Zr(C2H5)Br3 on Al-terminated ZrAl3(110) with the ZrAl₃-type (D0₂₃) structure
functional: rev-vdW-DF2
shortest interfacial Zr–Al bond, adsorbate Zr to surface Al: 2.92 Å
shortest Zr_ads–Zr_surf distance: 3.00 Å
shortest interfacial Br–Al bond, adsorbate Br to surface Al: 2.55 Å
shortest interfacial C–Al bond, adsorbate C to surface Al: 2.21 Å
maximum Zr-Br bond length within the adsorbate: 2.73 Å
d(Zr–C) in the adsorbate: 2.48 Å